compound, symmetry, system, method, result
CsHgBrI2, P21/m, "(010) surface, 16.8 Å film", HSE06, E_vac − E_CBM 3.33 eV
RuAsSe, "P21/c, no. 14", "(110) face, 8.2 Å thick", PBEsol, γ_surf 1.45 J/m^2